Calculated properties

Cl₂ on an a-SiO₂ surface with an OH density of 4.1 nm⁻², adsorbed without dissociation, 0.69/nm² | r2SCAN+rVV10 (remark: one small patch, and a learned potential made the glass; the surface is metastable, as it has a lower form) | min. d(H···Cl), H-bond with surface O-H as the donor: 2.35 Å | largest Δd(Cl-Cl) on adsorption: 0.017 Å